{"compound": "isolated Ru adatom on W(110) with 25% Pb in the top layer", "method": "r2SCAN+rVV10", "remark": "the added element's arrangement is assumed", "closest W separation at the diffusion saddle point (lowest-barrier hop) [Å]": 2.19, "transition-state height above the clean surface's topmost atom, for the lowest-barrier hop [Å]": 1.14, "q_Bader at the saddle point of the easiest hop [e]": -0.37, "magnitude of the Hirshfeld atomic spin population N↑ − N↓ of the adatom at the easiest hop's saddle point [Bohr magnetons]": 0.00}